Calculated properties

1. EuAmZrTiO6 (F-43m): r2SCAN+U size of the O NMR quadrupolar coupling C_Q 0.652 MHz, highest pure quadrupole resonance frequency of oxygen 0.187 MHz
2. RbK(NO3)2 (C2/c): r2SCAN size of the K NMR quadrupolar coupling C_Q 0.723 MHz, highest pure quadrupole resonance frequency of potassium 0.415 MHz, V_zz(N) -0.119 ×10²¹ V/m², asymmetry parameter of the electric field gradient at N 0.51, size of the N NMR quadrupolar coupling C_Q 0.059 MHz, highest pure quadrupole resonance frequency of nitrogen 0.052 MHz
3. Ba2Zn2Ga2Cr7Sn2O22 (P-3m1): r2SCAN+U size of the Zn NMR quadrupolar coupling C_Q 4.36 MHz, highest pure quadrupole resonance frequency of zinc 1.31 MHz, V_zz(Ga) 7.80 ×10²¹ V/m², asymmetry parameter of the electric field gradient at Ga 0.00, size of the Ga NMR quadrupolar coupling C_Q 32.3 MHz, highest pure quadrupole resonance frequency of gallium 16.1 MHz
4. C8H12CaN2O8 (P21/c): r2SCAN+rVV10 size of the N NMR quadrupolar coupling C_Q 4.05 MHz, highest pure quadrupole resonance frequency of nitrogen 3.13 MHz
5. Sc3CuZn2 (P4/mmm): r2SCAN size of the Zn NMR quadrupolar coupling C_Q 0.350 MHz, highest pure quadrupole resonance frequency of zinc 0.105 MHz
6. Sc2HfGe2 (P4/mbm): r2SCAN size of the Hf NMR quadrupolar coupling C_Q 1010 MHz, highest pure quadrupole resonance frequency of hafnium 216 MHz, V_zz(Ge) 8.16 ×10²¹ V/m², asymmetry parameter of the electric field gradient at Ge 0.70, size of the Ge NMR quadrupolar coupling C_Q 38.7 MHz, highest pure quadrupole resonance frequency of germanium 6.18 MHz
7. Zn(VO)2(PO4)2 (Fdd2): r2SCAN+U size of the V NMR quadrupolar coupling C_Q 6.60 MHz, highest pure quadrupole resonance frequency of vanadium 1.37 MHz, V_zz(P) 1.33 ×10²¹ V/m², asymmetry parameter of the electric field gradient at P 0.42
8. VBO4 (I-4): r2SCAN size of the B NMR quadrupolar coupling C_Q 0.034 MHz, highest pure quadrupole resonance frequency of boron 0.017 MHz, V_zz(O) 6.83 ×10²¹ V/m², asymmetry parameter of the electric field gradient at O 0.23, size of the O NMR quadrupolar coupling C_Q 4.23 MHz, highest pure quadrupole resonance frequency of oxygen 1.25 MHz
9. HfNbP (Pnma): r2SCAN size of the Nb NMR quadrupolar coupling C_Q 33.5 MHz, highest pure quadrupole resonance frequency of niobium 5.58 MHz, V_zz(P) 2.57 ×10²¹ V/m², asymmetry parameter of the electric field gradient at P 0.00
10. CsSbO(OH)4 (P-1): r2SCAN size of the Sb NMR quadrupolar coupling C_Q 67.9 MHz, highest pure quadrupole resonance frequency of antimony 18.3 MHz
11. Hf3Rh2PdGaAl2 (Amm2): r2SCAN size of the Al NMR quadrupolar coupling C_Q 4.95 MHz, highest pure quadrupole resonance frequency of aluminum 1.43 MHz
12. BaNdInO4 (P21/c): r2SCAN size of the In NMR quadrupolar coupling C_Q 114 MHz, highest pure quadrupole resonance frequency of indium 17.8 MHz
13. ZnMnSnF6 (P-31c): r2SCAN+U size of the Mn NMR quadrupolar coupling C_Q 15.1 MHz, highest pure quadrupole resonance frequency of manganese 4.53 MHz, V_zz(Sn) -0.76 ×10²¹ V/m², asymmetry parameter of the electric field gradient at Sn 0.00, V_zz(F) -5.93 ×10²¹ V/m², asymmetry parameter of the electric field gradient at F 0.48
14. CsLi6BiO6 (R-3m): r2SCAN size of the Li NMR quadrupolar coupling C_Q 0.183 MHz, highest pure quadrupole resonance frequency of lithium 0.093 MHz, V_zz(Bi) 10.4 ×10²¹ V/m², asymmetry parameter of the electric field gradient at Bi 0.00, size of the Bi NMR quadrupolar coupling C_Q 107 MHz, highest pure quadrupole resonance frequency of bismuth 17.8 MHz
15. Ta4MoCr (P4/mmm): r2SCAN size of the Cr NMR quadrupolar coupling C_Q 0.763 MHz, highest pure quadrupole resonance frequency of chromium 0.382 MHz
16. ZnAlBS4 (I-4): r2SCAN size of the Al NMR quadrupolar coupling C_Q 1.54 MHz, highest pure quadrupole resonance frequency of aluminum 0.463 MHz, V_zz(B) 0.00 ×10²¹ V/m², V_zz(S) -11.0 ×10²¹ V/m², asymmetry parameter of the electric field gradient at S 0.72, size of the S NMR quadrupolar coupling C_Q 18.4 MHz